Simulation summary

compound	space group	case	functional	remark	result
AlMoPt₆	P4/mmm, #123	-	PET-OMAD-S (machine-learned potential)	-	lowest Γ-point phonon frequency excluding acoustic modes (imaginary reported as negative) 83.09 cm^-1
Zn₅S₂SeTe₂	Cm, #8	biaxially strained by +1% in the (001) plane	Stillinger-Weber (force field)	-	lowest Γ-point phonon frequency excluding acoustic modes (imaginary reported as negative) 76.25 cm^-1
orthorhombic silicon disulfide	-	+3% strain along the [100] axis, no transverse cell relaxation	DFT-LDA	doubtful: it relaxed to a cell whose proportions differ from the given one's by over 8%	lowest Γ-point phonon frequency excluding acoustic modes (imaginary reported as negative) 69.40 cm^-1
Ag₃GeS₄	I4̄2m, #121	-	MACE-MPA-0 (machine-learned potential)	-	lowest Γ-point phonon frequency excluding acoustic modes (imaginary reported as negative) 40.13 cm^-1
chalcopyrite magnesium silicon arsenide	I4̄2d, #122	at 2 GPa	PBEsol+D3(BJ)-ATM	-	lowest Γ-point phonon frequency excluding acoustic modes (imaginary reported as negative) 60.96 cm^-1
MgCdHg2Se4	I-42m	+1.6% uniaxial strain along [100]	DFT-LDA	-	lowest Γ-point phonon frequency excluding acoustic modes (imaginary reported as negative) 16.18 cm^-1
TiZr₂Pt	Ama2, #40	-	PET-OMAD-S (machine-learned potential)	-	lowest Γ-point phonon frequency excluding acoustic modes (imaginary reported as negative) 98.38 cm^-1
MgZrNi₂	Fm3̄m, #225	sheared by +1.5% between the [001] and [110] axes	PET-MAD-S 1.6 (machine-learned potential)	-	lowest Γ-point phonon frequency excluding acoustic modes (imaginary reported as negative) 91.86 cm^-1
Ba₂MoZnN	P4/mmm, #123	-	HISS	doubtful	lowest Γ-point phonon frequency excluding acoustic modes (imaginary reported as negative) 30.20 cm^-1
cubic HfV2	Fd-3m	on the lattice of TaV2	PET-OMat-S (machine-learned potential)	-	lowest Γ-point phonon frequency excluding acoustic modes (imaginary reported as negative) 136.3 cm^-1
MoNbAl₂	P4/mmm, #123	-	PET-OMat-S (machine-learned potential)	-	lowest Γ-point phonon frequency excluding acoustic modes (imaginary reported as negative) 184.7 cm^-1
CdAl₃N	Pm3̄m, #221	-	HSE	-	lowest Γ-point phonon frequency excluding acoustic modes (imaginary reported as negative) 63.97 cm^-1
SrHfP₂O₈	P3̄m1, #164	-	r²SCAN	-	lowest Γ-point phonon frequency excluding acoustic modes (imaginary reported as negative) -36.11 cm^-1; average electronic part of the relative permittivity 2.887; polarization-averaged long-wavelength refractive index 1.699; extraordinary minus ordinary refractive index 0.005
RhAl3S6	R-3	-	GGA-PBEsol	-	lowest Γ-point phonon frequency excluding acoustic modes (imaginary reported as negative) 143.1 cm^-1
GeBiTe₃	R3̄, #148	-	HSE06+D3(BJ)	-	lowest Γ-point phonon frequency excluding acoustic modes (imaginary reported as negative) 31.57 cm^-1
SrScRu₂Ge₂	P4mm, #99	-	PET-OMAD-S (machine-learned potential)	-	lowest Γ-point phonon frequency excluding acoustic modes (imaginary reported as negative) 104.9 cm^-1
Pd₄Au	Immm, #71	biaxially strained by +1% in the (010) plane	GGA-PBEsol	-	lowest Γ-point phonon frequency excluding acoustic modes (imaginary reported as negative) 69.73 cm^-1
La₂Ni₃Ga	P6̄m2, #187	-	GGA-PBEsol	-	lowest Γ-point phonon frequency excluding acoustic modes (imaginary reported as negative) 65.55 cm^-1; ρ_ab (phonon-limited, 300 K) 45.86 μΩ cm; c-axis electron-phonon resistivity at 300 K 74.53 μΩ cm; electron-phonon mass enhancement parameter λ 0.550; electron mean free path (EMFP) at 300 K 4.163 nm
ScPd2Al3	P6/mmm	-	HSE	-	lowest Γ-point phonon frequency excluding acoustic modes (imaginary reported as negative) 43.83 cm^-1
In₄P₃Sb	I4̄2m, #121	-	N12	-	lowest Γ-point phonon frequency excluding acoustic modes (imaginary reported as negative) 60.03 cm^-1
VBiO₅	C2/c, #15	-	GGA-PBEsol	-	lowest Γ-point phonon frequency excluding acoustic modes (imaginary reported as negative) 31.15 cm^-1
inverse spinel magnesium orthostannate	Imma, #74	-	GGA-PBEsol	-	lowest Γ-point phonon frequency excluding acoustic modes (imaginary reported as negative) 116.6 cm^-1; orientation-averaged phonon thermal conductivity at 300 K 21.60 W/(m·K); average κ_L at 300 K (isotopically pure) 22.40 W/(m·K)
MnCoTe	F-43m	-1.5% uniaxial strain along [111]	r²SCAN	-	lowest Γ-point phonon frequency excluding acoustic modes (imaginary reported as negative) 185.6 cm^-1
Ti2TaNb3	Cmmm	-	GGA-PBEsol	-	lowest Γ-point phonon frequency excluding acoustic modes (imaginary reported as negative) 76.71 cm^-1
In₃BP₃As	Cm, #8	-	GGA-PBEsol	-	lowest Γ-point phonon frequency excluding acoustic modes (imaginary reported as negative) 34.18 cm^-1
cubic Pb2ScNbO6	Fm-3m	-	r²SCAN	-	lowest Γ-point phonon frequency excluding acoustic modes (imaginary reported as negative) -153.8 cm^-1; average electronic part of the relative permittivity 6.400; polarization-averaged long-wavelength refractive index 2.530; extraordinary minus ordinary refractive index 0.000
ScRhZn₄	F4̄3m, #216	-	r²SCAN	-	lowest Γ-point phonon frequency excluding acoustic modes (imaginary reported as negative) 98.85 cm^-1; extraordinary minus ordinary refractive index 0.000
NbVAu₂	P4/mmm, #123	-	r²SCAN	-	lowest Γ-point phonon frequency excluding acoustic modes (imaginary reported as negative) 76.01 cm^-1
Au₂Br₃Cl	Pm, #6	-	DFT-LDA	doubtful: it relaxed to a cell whose proportions differ from the given one's by over 8%	lowest Γ-point phonon frequency excluding acoustic modes (imaginary reported as negative) 19.97 cm^-1
CdAg₂TiS₄	I4̄, #82	-	PET-OMat-S (machine-learned potential)	-	lowest Γ-point phonon frequency excluding acoustic modes (imaginary reported as negative) 33.83 cm^-1
HfNiCuIn	F4̄3m, #216	-	PET-OMat-S (machine-learned potential)	-	lowest Γ-point phonon frequency excluding acoustic modes (imaginary reported as negative) 125.5 cm^-1
Mg₂CdZnTe₄	P3m1, #156	-	r²SCAN	-	lowest Γ-point phonon frequency excluding acoustic modes (imaginary reported as negative) 25.73 cm^-1; orientation-averaged phonon thermal conductivity at 300 K 5.264 W/(m·K); lattice thermal conductivity perpendicular to the c axis at 300 K 5.832 W/(m·K); c-axis lattice thermal conductivity at 300 K 4.130 W/(m·K); average κ_L at 300 K (isotopically pure) 5.423 W/(m·K)